Computed values

vdW-DF-cx predicts that the Al(Zn) defect (site 1 of 2) in CdZn2In2O6 (cadmium zinc indium oxide) (space group R3m, no. 160) (1/8 substitution) (remark: doubtful: it includes the strain energy of another functional's geometry) has a substitution energy of -3.7 eV.

PBE predicts that a (100)-oriented surface of ScNbB2 (scandium niobium boride) (space group Pmn2_1, no. 31) (6.3 Å thick) has a mean distance to the nearest neighbour of 2.048 Å, a distance between the film's outermost nuclei of 5.073 Å and a shortest distance between two atoms of 1.723 Å.

PBEsol gives the S(I) defect in wurtzite lithium iodide (1/18 substitution) a lattice constant a of 4.517 Å, a lattice constant c of 7.113 Å, a mean distance from the doped site to its 4 nearest neighbours of 2.453 Å and a change in volume per atom of -2.373 %.

When InP (F-43m) is measured, the electron affinity is 4.35 eV. PBEsol gives the (10-10) wurtzite indium(III) phosphide surface (7.2 Å thick) an electron affinity of 4.0 eV.

PBE gives the Mg(Li) defect in ordered Na0.5Li0.5C (space group Imm2, no. 44) (1/8 substitution) a lattice constant a of 3.983 Å, a lattice constant b of 5.076 Å, a lattice constant c of 6.238 Å, a mean distance from the doped site to its 2 nearest neighbours of 2.225 Å and a change in volume per atom of 1.728 %.

PBEsol predicts that a (11-20)-oriented surface of Ni-Al compound NiAl6 (space group R-3m, no. 166) (4.2 Å thick) has a work function of 4.3 eV.

r2SCAN gives the (001) surface of α-CsReO4 (space group I41/amd) (7.3 Å film) a mean distance to the nearest neighbour of 1.959 Å, a distance between the film's outermost nuclei of 5.533 Å and a shortest distance between two atoms of 1.737 Å.

r²SCAN+rVV10 predicts that gallium(II) sulfide (space group P-6m2, no. 187) has a hole mass (harmonic mean over directions) of 0.415 m_e.

r2SCAN gives Al3PAs2 (space group P3m1) (remark: doubtful: it includes the strain energy of another functional's geometry) a formation energy of -0.7 eV per atom.

PBE predicts that the Cl(O) defect in TiSiN2O (space group Cc, no. 9) (25% Cl substitution) has a net spin moment of the cell of 1 μB and a largest spin moment on one atom of 0.402 μB.

PBEsol gives a (010)-oriented surface of HfZrNbN3 (hafnium zirconium niobium nitride) (space group Imm2, no. 44) (4.5 Å thick) a surface energy of 1.6 J/m².

r2SCAN gives O substituting for N in rock-salt ZrN (space group Fm-3m) (1 in 16) a density of states within about 0.4 eV of the Fermi level of 0.312 states/eV per atom.

r2SCAN gives ThHfSi2O8 (space group I-4m2, no. 119) a mean electron effective mass of 1.87 electron masses.

In the lab, TiO2 (rutile, P42/mnm) shows a mean surface energy of 2.2 J/m² (anhydrous surface). PBEsol predicts that the (010) titania surface (space group Pnma, no. 62) (7.5 Å thick) has a surface energy of 0.4 J/m².

rev-vdW-DF2 predicts that the (11-20) MoSi3C4 surface (space group P3m1, no. 156) (7.7 Å thick) (remark: doubtful: it includes the strain energy of another functional's geometry) has a surface energy of 2.7 J/m².

When AlSb (sphalerite, F-43m) is measured, the formation enthalpy is -12.44 kcal/mol, or -0.2697 eV/atom (298 K, extrapolated from 800 K with constant ΔCp, solid-electrolyte emf). r2SCAN predicts that wurtzite AlSb (space group P63mc) has a formation energy of -0.2 eV per atom.

PBE+D3(BJ) predicts that a sheet of Zr2SnPtS8 (space group C2/m) (2 layers) has a hole mass (harmonic mean over directions) of 1.504 m_e.

LDA (VWN) gives a sheet of MoSSe (space group P-3m1) (4 layers) a calculated smallest direct gap of 1.598 eV.

PBE+D3(BJ) gives a 2D sheet of ordered InSe0.5S0.5 (space group R3m, no. 160) (number of layers: 1) (remark: doubtful) an electron affinity of 4.6 eV.

PBEsol predicts that the Ti(Ta) defect in silver tantalate (space group R-3c, no. 167) (1/8 substitution) (remark: doubtful: the moment doesn't fit the electron count, so bands are partly filled on this k-mesh) has a net spin moment of the cell of 0.563 μB and a largest spin moment on one atom of 0.035 μB.

r2SCAN gives the neutral V(Te) defect (site 3 of 5) in ordered Mg0.2Zn0.8Te (space group Cm, no. 8) (supercell size: 30 atoms) a mean outward shift of the defect site's first shell of neighbours of -0.324 Å and a largest shift of a host atom of 0.519 Å.

r2SCAN gives a sheet of MoSTe (space group R3m) (5 layers) (remark: doubtful) a work function of 3.4 eV.

PBEsol predicts that the (11-20) AlInAsSb surface (space group P3m1, no. 156) (8.6 Å thick) has an electron affinity of 3.9 eV.

PBE gives a (11-20)-oriented surface of EuAl2Si2 (europium aluminum silicide) (space group P-3m1, no. 164) (6.3 Å thick) a work function of 3.9 eV.